First-principles data

When rubidium potassium copper arsenide (Rb₃KCu₂As₂) [Pm, no. 6] is calculated with HSE06, the computed smallest direct gap is 1.698 eV.